Crystal, Method, Remark, Adatom migration barrier for hopping in the second most favourable direction [eV], Surface exchange barrier [eV]
single Al adatom on Cu(110) with both in-plane lattice constants reduced by 3%, RPBE, "not checked against measurements; the adatom is metastable, as it's lower once it enters or rearranges the surface", 1.070, 0.102